DFT results

tetragonal SrRh2As2 (100) (I4/mmm) (6.0 Å thin film) was studied in MGGAC, where its computed band-gap energy equals 0.0 eV.
Within PBEsol+DMFT, hexagonal cobalt(II) oxide (10-10) (P63mc) (7.0 Å thin film) (remark: not the ground state) is found to have a computed band-gap energy of 0.4 eV.
Within HISS, tetragonal ordered CdS0.2Se0.8 (100) (I-4) (19.1 Å thin film) is found to have a computed band-gap energy of 1.6 eV.
rhombohedral ordered Cd0.6Hg0.4Se0.2Te0.8 (11-20) (R3m) (6.8 Å thin film) was studied in HSE06, where its computed band-gap energy equals 1.8 eV.